Simulation summary

Within r2SCAN+rVV10, Y4SiSbTe2 (P2/m, no. 10) is found to have a number of 4d electrons per yttrium atom in filled states of 2.0, a DOS-weighted average of E − E_F over occupied Y 4d states of -3.03 eV, a number of 3p electrons per silicon atom in filled states of 3.3, a DOS-weighted average of E − E_F over occupied Si 3p states of -1.90 eV, a number of 5s electrons per antimony atom in filled states of 1.5 and a DOS-weighted average of E − E_F over occupied Sb 5s states of -9.83 eV.
Pb2CoPaS5 (Cmc21, no. 36) was studied in DFT (r2SCAN), where its number of 6s electrons per lead atom in filled states equals 1.9, its centroid of the occupied Pb 6s PDOS (E_VBM = 0) equals -7.91 eV, its number of 6p electrons per lead atom in filled states equals 1.4, its number of 3d electrons per cobalt atom in filled states equals 7.6, its centroid of the occupied Co 3d PDOS (E_VBM = 0) equals -2.25 eV and its number of 6d electrons per protactinium atom in filled states equals 2.8.
Ir3Zn (C2/m, no. 12) was studied in DFT (r2SCAN), where its number of 5d electrons per iridium atom in filled states equals 8.0, its DOS-weighted average of E − E_F over occupied Ir 5d states equals -3.54 eV, its number of 3d electrons per zinc atom in filled states equals 10 and its DOS-weighted average of E − E_F over occupied Zn 3d states equals -7.45 eV.
La3RhIrPdSn3 (P-6, no. 174) was studied in DFT (r2SCAN), where its number of 5d electrons per lanthanum atom in filled states equals 2.2, its DOS-weighted average of E − E_F over occupied La 5d states equals -2.39 eV, its number of 4f electrons per lanthanum atom in filled states equals 0.2, its DOS-weighted average of E − E_F over occupied La 4f states equals -1.68 eV, its number of 4d electrons per rhodium atom in filled states equals 8.4 and its DOS-weighted average of E − E_F over occupied Rh 4d states equals -2.28 eV.
Within DFT (r2SCAN), Zr3NiSb7 (Pnma) is found to have a number of 5p electrons per antimony atom in filled states of 3.4 and a DOS-weighted average of E − E_F over occupied Sb 5p states of -3.20 eV.
Within DFT (r2SCAN), Th2Ni17-type Yb2Co17 is found to have a number of 5d electrons per ytterbium atom in filled states of 2.5, a DOS-weighted average of E − E_F over occupied Yb 5d states of -3.25 eV, a number of 4f electrons per ytterbium atom in filled states of 13.6, a DOS-weighted average of E − E_F over occupied Yb 4f states of -0.64 eV, a number of 3d electrons per cobalt atom in filled states of 7.7 and a DOS-weighted average of E − E_F over occupied Co 3d states of -2.90 eV.
Within DFT (r2SCAN), Au7Ga3Sn (C2/m, no. 12) is found to have a number of 5d electrons per gold atom in filled states of 9.6, a DOS-weighted average of E − E_F over occupied Au 5d states of -4.69 eV, a number of 4s electrons per gallium atom in filled states of 1.4, a DOS-weighted average of E − E_F over occupied Ga 4s states of -6.46 eV, a number of 4p electrons per gallium atom in filled states of 2.2 and a DOS-weighted average of E − E_F over occupied Ga 4p states of -4.09 eV.
VRu2Rh5 (Fmm2, no. 42) was studied in DFT (r2SCAN), where its number of 3d electrons per vanadium atom in filled states equals 3.8, its DOS-weighted average of E − E_F over occupied V 3d states equals -2.39 eV, its number of 4d electrons per ruthenium atom in filled states equals 7.2, its DOS-weighted average of E − E_F over occupied Ru 4d states equals -3.21 eV, its number of 4d electrons per rhodium atom in filled states equals 8.2 and its DOS-weighted average of E − E_F over occupied Rh 4d states equals -3.46 eV.